crystal; symmetry; method; result
CaHgSn; P63mc; DFT (r2SCAN); "ratio of absorption cross-section to particle volume for a small sphere suspended in water at wavelengths of 400 to 700 nm 9.5 μm²/μm³; ratio of absorption cross-section to particle volume for a small sphere suspended in water at wavelengths of 700 to 1350 nm 2.4 μm²/μm³"
VFeAl; I4mm; DFT (r2SCAN); interband ε2 averaged over 800–2500 nm 29